First-principles data

Crystal	Space group	System	Method	Remark	Result
La–Ge co-doped polar o-phase ZrO₂ (Pca2_1) with La on 12.5% and Ge on 6.25% of cation sites, compensated by vacancies on 3.12% of O sites	-	0 GPa, Zr₂₆La₄Ge₂O₆₂ quasirandom supercell, single configuration	HSE	not checked against measurements; the polar phase is strongly distorted; a more distorted form of the stress-free polar phase is lower	computed band gap (counting any defect levels) 5.09 eV
Ag	Fm-3m	under (110)[1-10] shear, all other stress components relaxed	RPBE	so low a stress is rough, and there may be a later peak	true shear stress (at 17.5% shear strain) 1.09 GPa; true shear stress (at 21% shear strain) 0.94 GPa
N on O's site in amorphous InGaZnO4 (cooled at 270 K/ps)	-	at an O site originally bonded to Ga at 1.87 Å, Zn at 2.03 Å, Zn at 2.05 Å, In at 2.26 Å	HSE06 (relaxed in HSE06)	a learned potential made the glass; not checked against measurements, and a related check on crystals missed; the RPA puts such levels lower in energy; one site in one model	transition level below conduction band (+1/-1) 1.12 eV
wurtzite Zn₀.₆₇Mg₀.₃₃O doped with Ga (12.5% of cation sites), charge-compensated by cation vacancies (6.25% of cation sites)	-	0 GPa, Zn₂₃Mg₁₆Ga₆O₄₈ quasirandom supercell, single configuration	r²SCAN	not checked against measurements	longitudinal sound speed along c at open circuit 6.20 km/s
an extra Mg atom in amorphous AlN	-	charge +2, mean over cells	HSE06 on r2SCAN geometries	not checked against measurements; a learned potential made the glass	barrier to migrate 10 Å from its lowest site 2.76 eV
gaseous [W(OMe)5]2	-	-	ωB97M-V//PBE0-D3(BJ)	a ground state's spin is unsure	energy of the singlet relative to the triplet 0.8 kJ/mol
Ti(NMe2)4 adsorbed on Si(100)-(2×1), with one H on each dimer atom	-	coverage 0.85 per nm², intact	rev-vdW-DF2//r2SCAN+rVV10	not checked against measurements	adsorption energy (negative if bound) -0.60 eV
molecular N₂ at an interstitial site in a-In-Ga-O (In:Ga atomic ratio 1:2)	-	E_F at the CBM, relative to N₂ gas	DD-PBE0	a learned potential made the glass; not checked against measurements; without dispersion	standard deviation over sites beside voids of the formation energy (charge 0) 0.40 eV
gas-phase RuHCl₂ fragmenting into RuHCl and atomic chlorine	-	-	ωB97M-V//ωB97X-D3(BJ)	not checked against measurements; a ground state's spin is unsure	bond dissociation energy at 0 K 3.81 eV
the reaction RuO4* → RuO3* + O* on Ru(0001) precovered with 7.9 H per nm²	-	1.02 nm² cell	harmonic transition-state theory on r2SCAN+rVV10//rev-vdW-DF2	the same calculation in rev-vdW-DF2 missed its lab check on clean surfaces' barriers; an adsorbed state may be short-lived; it may split as it lands; no saddle, as the path falls straight to the products; may be too fast, as any rise to the separated fragments isn't counted	log10 of the forward rate constant in s⁻¹ (200 °C) 12.9; log10 of the forward rate constant in s⁻¹ (300 °C) 12.8; log10 of the forward rate constant in s⁻¹ (400 °C) 12.8
amorphous Si₃N₄ surface with 4.3 NH₂ and 4.3 NH groups per nm²	-	F atom (bonded to Si of the surface; accepting an H bond from F) of reacted NF3 (split into N2 (with N from the slab, with no bond to the surface), 2 × F (on Si) and HF (with H from the slab, with no bond to the surface)), adsorbed at a surface density of 0.86 × 10¹⁴ per cm²	HSE06 ΔSCF on r2SCAN+rVV10 geometries	its lab check passed, but had no case like this; one small patch, and a learned potential made the glass; the surface is metastable, as it has a lower form; other products may be lower	core-level F 1s binding energy (from the vacuum level of the adsorbate-free surface, calibrated to one measured line) 688.98 eV
amorphous SiO₂ with 4.1 F/nm²	-	ligand transfer F* + AlCl(CH3)2 → Cl* + AlF(CH3)2, which hands Cl to a top Si atom (originally bonded to 3 O and 1 F), simulation cell with a 1.45 nm² cross-section parallel to the surface	HSE06-D3(BJ)//r2SCAN+rVV10	r2SCAN+rVV10 missed its lab check on barriers; a higher saddle may lie on the way; one patch of a glass that a learned potential made	activation barrier (from the adsorbed state) 1.10 eV; transition-state energy (relative to the separated reactants) 0.27 eV; overall barrier (largest rise from any state to a later one, desorption included) 1.15 eV
clean (110) facet of W	-	reaction Hf(NMe2)4 → C8H23HfN4* + H* (by C-H scission; Hf(NMe2)4 = tetrakis(dimethylamido)hafnium) at a full inhibitor layer of benzotriazole (bound by benzotriazole → C6H5N3*; 2.0 per nm²), less one molecule per cell,, lateral cell area 1.48 nm², under 10 Pa of gas	transition-state theory on optB88-vdW//r2SCAN+rVV10	not checked against measurements; with estimated vibrations	Arrhenius activation energy of the reaction from the adsorbed state (250 °C) 0.54 eV; log10 of the rate constant of the reaction from the adsorbed state in s⁻¹ (250 °C) 7.9; log10 of the reverse rate constant in s⁻¹ (250 °C) 1.5; log10 of the reaction probability per collision (250 °C) 0.0
amorphous As2Se3	-	reaction As-Se + H2O → As-OH + H-Se of one molecule with one As-Se bond, at one 2.5 Å bond picked as typical, with the attacked As bonded to 3 Se, and the leaving Se to 2 As at an angle of 88° to the bond, in the product	r2SCAN+rVV10	a learned potential made the glass; the attacked bond doesn't fully break	Bader charge of the attacked As 1.04 e; Bader charge of the leaving Se -0.14 e; Bader charge of the molecule's O -1.20 e; Bader charge of the transferred H 0.00 e
P at a Sc site of the [1-10] Σ3 (112) symmetric tilt grain boundary in ordered L1_2 Al₃Sc	-	X_Sc substitutional at the GB, distance to GB plane 0.5 Å, one X atom per 1.64 nm²	r²SCAN	not checked against measurements; the solute relaxes over 1 Å off that site	segregation energy from a substitutional site in bulk Al3Sc (negative if bound) -1.89 eV
V_Ga + H near the interface of an amorphous Al₂O₃ film on amorphous InGa₃Zn₂O₈	-	2.2 Å from interface 1 on the amorphous InGa₃Zn₂O₈ side	HISS	one site in one model; includes a wider rearrangement of the stack; the same calculation in HSE06 missed its lab check	transition level above valence band of amorphous InGa3Zn2O8 (+2/+1) 1.57 eV; transition level above valence band of amorphous InGa3Zn2O8 (+1/0) 1.96 eV
C49 ZrSi₂	-	(111) single crystal, transport along [10-1], fully diffuse surface scattering (p = 0)	r2SCAN + a Boltzmann size-effect model	not checked against measurements; its bulk resistivity comes from a calculation that missed its lab check	thin-film resistivity at 295 K (5 nm thick) 29.6 μΩ cm; thin-film resistivity at 295 K (10 nm thick) 21.7 μΩ cm; thin-film resistivity at 295 K (20 nm thick) 17.4 μΩ cm
the gas-phase dissociative electron attachment e⁻ + tBuSH → tBu + SH⁻	-	parent molecule: tert-butanethiol	r2SCAN-D4//ωB97X-D3(BJ)	not checked against measurements	thermochemical threshold energy at 0 K 0.54 eV
amorphous In-Ga-Zn oxide (In:Ga:Zn = 1:3:2)	-	Ga atom (bonded to 4 O; 3.94 Å from the defect) at an O vacancy holding one H (charge -1; as H on metal; the missing O was bonded to 1 In and 3 Ga; nearest metals Ga at 1.8 Å, Ga at 2.2 Å, In at 2.2 Å, Ga at 2.4 Å and Ga at 3.0 Å)	HSE06 on r2SCAN geometries	such values missed their lab check; a learned potential made the glass; metals trap two of the electrons, and in HSE06 such forms are almost never as stable as charge +1; includes a lasting rearrangement of the glass	quadrupole coupling C_Q of ⁷¹Ga -18.0 MHz
Ni–Mo pair (neutral atoms, isolated)	-	lowest-energy state found, classical scattering from the repulsive branch, as a function of c.m. collision energy	scalar-relativistic CCSD(T)	not checked against measurements; a point of its curve is missing; less sure, as one determinant describes the pair poorly	momentum-transfer cross section (at 1000 eV) 1.36 Å²; momentum-transfer cross section (at 3000 eV) 0.735 Å²
Cl loss from CH₂Cl⁺ to give CH₂⁺ in the gas phase	-	-	ωB97M-V//ωB97X-D3(BJ)	not checked against measurements	dissociation energy at 0 K 5.71 eV
vacuum-separated HfO₂ (101) slab containing 6 cation planes and constructed from the tetragonal structure (space group P42/nmc)	-	hkl for a 3.6 × 3.6 × 5.2 Å cell, bare, 1 × (Hf → Mg) and 1 V_O per 45 Å² cell, dopants mid-slab	r2SCAN on r2SCAN+rVV10 geometries	not checked against measurements; includes the doped film's leaving its phase	solution energy (taking up rock-salt MgO and giving off monoclinic HfO2) -0.231 eV per Mg; magnitude of the change on doping in the vacuum-level step 0.14 eV
monoclinic HfO₂	-	Pd_{Hf} center, net charge 0 e	r²SCAN	such values missed their lab check, which had only other elements	initial-state Hf 4f binding-energy shift from the perfect crystal (one atom 3.8 Å from the defect's centre) -0.23 eV
gaseous ZrOBr2	-	name: dibromooxozirconium	ωB97M-V//ωB97X-D3(BJ)	not checked against measurements	vertical ionization energy 10.92 eV; adiabatic ionization energy 10.09 eV; vertical electron affinity 1.95 eV; adiabatic electron affinity 2.12 eV; anion vertical detachment energy 2.24 eV